Computed values

yttrium monoaluminate (YAlO3) (No. 167) / DFT-LDA (remark: doubtful: it includes the strain energy of another functional's geometry) / enthalpy of formation: -3.70 eV per atom; vs experiment: YAlO3 (perovskite, Pnma): formation enthalpy = -1813.4 kJ/mol (298 K)
InSn (No. 12) / PET-OMat-S (machine-learned potential) / enthalpy of formation: 0.00 eV per atom
chalcopyrite AgAlS2 (I-42d) / GGA-PBEsol / enthalpy of formation: -0.76 eV per atom
Y3Sc4N7 (C2/m) / GGA-PBE (remark: doubtful: it includes the strain energy of another functional's geometry) / enthalpy of formation: -1.79 eV per atom
3C-SiC (F-43m) / DFT-LDA / enthalpy of formation: -0.28 eV per atom; vs experiment: formation enthalpy = -65.3 kJ/mol (β, cubic, 298 K)
IrPtCu2Al8 (No. 89) / GGA-PBE / enthalpy of formation: -0.44 eV per atom
Hf2ZrSnO8 (No. 8) / GGA-PBE / enthalpy of formation: -2.97 eV per atom
Ag10SbPS8 (Cm) / GGA-PBEsol / enthalpy of formation: -0.09 eV per atom
SnGeBi4Se8 (No. 8) / PBE+D3(BJ) / enthalpy of formation: -0.37 eV per atom
HfZr3Sn4S16 (P2/m) / r²SCAN / enthalpy of formation: -1.09 eV per atom
B2CTe (P3m1) / r²SCAN (remark: doubtful: it includes the strain energy of another functional's geometry) / enthalpy of formation: 0.79 eV per atom
GdLuO3 (P3m1) / GGA-PBEsol / enthalpy of formation: -3.65 eV per atom
InGaTe2 (R-3m) / MACE-MPA-0 (machine-learned potential) / enthalpy of formation: -0.29 eV per atom
InGaSe2 (No. 160) / DFT-LDA (remark: doubtful: it includes the strain energy of another functional's geometry) / enthalpy of formation: -0.48 eV per atom
zinc silicon nitride (ZnSiN2) (No. 160) / MACE-MPA-0 (machine-learned potential) / enthalpy of formation: -0.54 eV per atom
cubic tripotassium bismuthide / PBE+D3 / enthalpy of formation: -0.38 eV per atom; vs experiment: K3Bi (Na3Bi type, P63/mmc): formation enthalpy = -54.1 kcal/mol (298 K)
GeSb2Te4 (R-3m) / PW91 (remark: doubtful: it includes the strain energy of another functional's geometry) / enthalpy of formation: 0.03 eV per atom; vs experiment: formation enthalpy = -79.14 kJ/mol (layered tetradymite-like, 298 K, silver-saturated, extrapolated from 455-505 K, EMF of galvanic cells)
Sr4AlGa3Si4H4 (P3m1) / revPBE (remark: doubtful: it includes the strain energy of another functional's geometry) / enthalpy of formation: -0.36 eV per atom
La4P3N (Pm-3m) / GGA-PBE / enthalpy of formation: -1.35 eV per atom
HfZr3CN3 (No. 38) / optB88-vdW / enthalpy of formation: -1.86 eV per atom
Ta2NbRu9 (Cmmm) / PET-OMat-S (machine-learned potential) / enthalpy of formation: -0.15 eV per atom
PbSn2Se3 (No. 164) / r²SCAN (remark: doubtful: it includes the strain energy of another functional's geometry) / enthalpy of formation: -0.51 eV per atom
TiGeO4 (No. 65) / MACE-MPA-0 (machine-learned potential) / enthalpy of formation: -2.48 eV per atom
TiVSi4 (No. 22) / GGA-PBE / enthalpy of formation: -0.51 eV per atom